Computed values

We ran HSE06 on a neutral Zn-on-La antisite defect in Zn3RuLa2 (R-3m) (calculated in a cell of 24 atoms) and found that its DOS near EF (about ±0.4 eV) is 0.476 states/eV per atom. We ran HSE03 on a Cr-on-Nb substitution (4-fold site) in Nb5Si3 (Fmmm) (1 out of 20) and found that its DOS near EF (about ±0.4 eV) is 0.333 states/eV per atom, its electron spin polarization in an energy window around EF is 7.92 %, its net spin magnetization integrated over the cell is 2.046 μ_B and its largest atomic spin magnetic moment is 2.937 μ_B. When a Bi-on-Ta substitution in AlCo2Ta (Fm-3m) (1 out of 8) is calculated with MS-PBEl, the DOS near EF (about ±0.4 eV) is 0.243 states/eV per atom, the electron spin polarization in an energy window around EF is 90.98 %, the net spin magnetization integrated over the cell is 16 μ_B and the largest atomic spin magnetic moment is 1.197 μ_B. When a neutral B-on-Ge antisite defect in Co6BGe2 (P-62m) (calculated in a cell of 27 atoms) is calculated with PBEsol, the DOS near EF (about ±0.4 eV) is 1.141 states/eV per atom, the electron spin polarization in an energy window around EF is -51.99 %, the net spin magnetization integrated over the cell is 16.99 μ_B and the largest atomic spin magnetic moment is 1.133 μ_B.